Calculated properties

Compound & System & Functional & Quadrupole coupling eQVzz/h of ⁶⁹Ga [MHz] & Net spin on the atom (in its Voronoi cell) [electrons] \\
\hline
monoclinic gallium oxide & calcium substituting for gallium (Ca_Ga), charge 0, spin 1/2, on the Ga site with 6 O at a mean 2.00 Å, about C1 symmetry, nucleus: Ga with 6 O at 1.93 to 2.08 Å, 3.51 Å from the atom with the most spin & PBEsol on HSE06 geometries & 8.08 & -0.001 \\